When the (11-20) surface of ordered AlP0.5Sb0.5 [R3m, rhombohedral] (4.1 Å thin film) is calculated with DFT (LDA), the CBM depth below vacuum is 3.86 eV.